With r2SCAN+rVV10, we obtain for the band of the scissor of CH2 bonded to two C (mixed with the antisymmetric deformation of CH3 bonded to C; one mode per cell) at the reacting site before the step O-H* + O-Si(nPr)Cl2* → (O)2Si(nPr)Cl* + HCl (earlier: Si(nPr)Cl3 binds at O-H and loses Cl as HCl) on a-SiO2 terminated by OH at an areal density of 4.1 nm⁻² (1.5 nm² cell) (remark: not checked against measurements; one small patch, and a learned potential made the glass) an IR intensity per cell from the dynamic dipole normal to the surface of 0.0 km/mol.

With DFT-PBEsol, we obtain for the band of the Si-H stretch of SiH bonded to three Si (2 modes per cell) at the reacting site after the step SiHCl3(g) → SiHCl2* + Cl* (at two bonded surface atoms (bare Ge and bare Ge)) on otherwise hydrogen-covered silicon (110) face (1.3 nm² cell) (remark: not checked against measurements; the product may have lower forms; rough, from few k-points) an absolute IR intensity A per cell (E ∥ surface, both directions summed) of 53 km/mol.

With rev-vdW-DF2, we obtain for the band of the rock of CH2 bonded to C and N (mixed with the rock of CH3 bonded to C; rock of CH3 bonded to N; the higher in wavenumber of 2 such; one mode per cell) at the reacting site before the step N-Hf(NH2)(NEtMe)2* + NH3 → N-Hf(NH2)2(NEtMe)* + HNEtMe (earlier: Hf(NEtMe)4 binds at N-H and loses NEtMe as HNEtMe, then NH3 replaces the grafted group's NEtMe with NH2, releasing HNEtMe) on (0001)-oriented β-Si3N4 with 6.0 NH2 and 6.0 NH surface species per nm² (1.5 nm² cell) (remark: not checked against measurements) an IR intensity per cell from the dynamic dipole normal to the surface of 0.7 km/mol.

Calculations on the band of the rock of CH3 bonded to C (4 modes per cell) at the reacting site after the step Ru(dmbd)(CO)3 → Ru(dmbd)(CO)2* + CO* (dmbd = 2,3-dimethylbutadiene) on bare molybdenum (110) substrate (1.1 nm² cell) with rev-vdW-DF2 (remark: not checked against measurements; the product may have lower forms) yield an IR intensity per cell from the dynamic dipole normal to the surface of 12 km/mol.